Computed values

* Sr4CaCl10 [Immm], neutral Ca-on-Sr antisite (site 2 of 2), 30-atom cell, from the pure elements: PBEsol ΔEf 0.4 eV
* barium aluminum antimonide Ba2AlSb [Amm2, No. 38], (010)-oriented surface, t_film = 10.5 Å: PBE+D3 E_vac − EF 2.8 eV
* r-BN [R3m], sheet, 3 layers: LDA (VWN) directionally averaged hole effective mass (harmonic mean) 1.109 mₑ
* GeSSe, sheet: PBE (remark: doubtful) ionisation energy 5.7 eV
* NaLiTaNbO6 [R3], K substituting for Na, 1 in 4: PBE (remark: doubtful) substitution energy 0.6 eV
* ordered InP0.5As0.5 [R3m, No. 160]: HSE06 calculated energy band gap 0.6 eV
* InGaAlP3 [P3m1], Hg substituting for In, 1 in 4: PBEsol (remark: doubtful: the moment doesn't fit the electron count, so bands are partly filled on this k-mesh) net magnetic moment of the simulation cell (spin only) 0.548 μ_B, highest spin moment of any atom 0.063 μ_B
* Ga4Al3N4P3 [Cm]: PBE (remark: doubtful: it includes the strain energy of another functional's geometry) enthalpy of formation -0.5 eV/atom
* rock-salt tantalum monocarbide, (110)-oriented surface, t_film = 6.3 Å: PBEsol density of electronic states g(E) within roughly 0.2 eV on either side of the Fermi level 0.410 states/eV per atom
* ordered Sn0.3Ge0.3Si0.4 [Cm, No. 8], neutral tin antisite on the germanium site (next to 1 Si and 3 Sn), supercell size: 30 atoms: PBEsol average outward movement of the atoms coordinating the defect site 0.134 Å, largest host-atom relaxation distance 0.168 Å
* tin(II) sulfide (SnS) [Pnma, No. 62], (010)-oriented surface, t_film = 4.0 Å: PBEsol ionisation energy 5.2 eV; vs expt.: SnS (Pnma): ionisation energy 4.71 eV (single crystal, 300 K, XPS)
* SrCrO4 [P21/c], (001) surface, 6.9 Å film: PBE (remark: doubtful: it includes the strain energy of another functional's geometry) surface energy σ 0.2 J m-2
* Hf [Fm-3m], neutral H interstitial, 27-atom cell, from the pure elements: PBE (remark: doubtful: it includes the strain energy of another functional's geometry) ΔEf -0.5 eV
* Ti2CN [R-3m, No. 166], (10-10)-oriented surface, t_film = 4.3 Å: PBEsol average nearest-neighbor distance 1.967 Å, slab thickness between the outermost nuclei 4.308 Å, separation of the closest pair of atoms 1.904 Å
* yttrium gallium aluminum nitride Y3GaAlN5 [Cm, No. 8], neutral yttrium-site vacancy (site 3 of 3), 30-atom cell, chemical potentials of the pure elements: PBEsol ΔEf 7.9 eV
* Ba3NBi [P63/mmc], (10-10) surface, 13.5 Å film: PBE surface energy σ 0.4 J m-2